Computed values

## Ga3AlAs2Sb2 (P3m1)
TPSS results
density of states N(E) averaged over approximately EF ± 0.4 eV: 0.038 states/eV per atom